Computed values

[r2SCAN meta-GGA] CoPtO2 delafossite (remark: not checked against measurements): square of the intraband plasma energy along the a axis = 35.0 eV², (ħω_p,c)² = 0.0152 eV²
[r2SCAN meta-GGA] orthorhombic YCoSi2 (Cmcm, No. 63) (remark: not checked against measurements): square of the intraband plasma energy along the a axis = 25.2 eV², bb component of the squared intraband plasma frequency, (ħω_p,bb)² = 7.98 eV², (ħω_p,c)² = 33.3 eV²
[r2SCAN meta-GGA] MoCo2B4 (Immm) (remark: not checked against measurements): square of the intraband plasma energy along the a axis = 14.8 eV², bb component of the squared intraband plasma frequency, (ħω_p,bb)² = 21.1 eV², (ħω_p,c)² = 11.1 eV²